NiSnF6 (R-3), -2% uniaxial deformation along [0001]
functional: r²SCAN
remark: without LO-TO splitting
highest optical phonon frequency at Γ: 616 cm^-1

Ca2Co3Au (R-3m)
functional: HSE
remark: without LO-TO splitting
highest optical phonon frequency at Γ: 240 cm^-1